Calculated properties

[LAK on r²SCAN geometries] a-InGaZnO4 at a low density of 4.75 g/cm³, O atom (bonded to 1 In and 3 Zn; 3.55 Å from the defect) at interstitial H (charge -1; as H on metal; nearest metals Ga at 1.7 Å, Zn at 1.7 Å, Zn at 3.4 Å, In at 3.6 Å and Zn at 3.6 Å) (remark: such values missed their lab check; a learned potential made the glass; usually not the lowest form at this charge; the sign means little, as η is near 1): quadrupole coupling C_Q of ¹⁷O = 2.74 MHz